DFT results

With DFT-PBEsol, we obtain for the (11-20) surface of InGaN2 (space group P3m1) (8.3 Å film) a VBM depth below vacuum of 5.38 eV.
With PBE+D3(BJ), we obtain for a sheet of WSSe (space group R3m) (2 layers) a cleavage energy of 0.63 J/m2.
Calculations on a Sb atom occupying a Be lattice site in Be₄TeO₇ (space group F4̄3m, no. 216) (1 in 16) with DFT-PBE yield a calculated widest band gap in the vicinity of the Fermi level of 1.486 eV and a calculated E_gap (HOMO-LUMO) of 0.000 eV.
With DFT-PBEsol, we obtain for NiPdSi₂ (space group P2₁/m, no. 11) a unit-cell edge length a of 5.353 Å, a unit cell dimension b of 3.390 Å, a cell length c of 5.834 Å, a ρ_calc of 6.943 g cm⁻³, an avg. NN distance r_NN of 2.326 Å and a conventional unit-cell parameter β of 90.45 deg.
Calculations on CsGeI3 (space group P4/mbm) with TPSS (remark: doubtful: it includes the strain energy of another functional's geometry) yield a heat of formation of -0.94 eV per atom.
Calculations on NbTaO₅ (space group Pm, no. 6) with optB88-vdW yield a calculated widest band gap in the vicinity of the Fermi level of 1.751 eV and a calculated E_gap (HOMO-LUMO) of 1.751 eV.
With rVV10, we obtain for a two-dimensional crystal of In₂SeS (space group R3m, no. 160) (3 layers) (remark: doubtful) an electron affinity χ of 5.27 eV.
With DFT-PBE, we obtain for a Br atom occupying a Te lattice site in wurtzite MgTe (under -0.5% of biaxial strain in the (0001) plane, 1 in 18) a unit-cell edge length a of 4.585 Å, a cell length c of 7.543 Å, a mean dopant-site bond length (CN = 4) of 2.836 Å and a relative change in volume per atom of 0.184 %.